| Crystal | Symmetry | Case | Functional | Result |
|---|---|---|---|---|
| MgPb2I6 | No. 12 | 2D sheet, 3 layers | HSE06+D3 | electron affinity 3.39 eV |
| SnSb2Te4 | No. 166 | point defect Ag_{Sn}, 1 in 4 | r2SCAN+rVV10 | substitution energy 0.48 eV |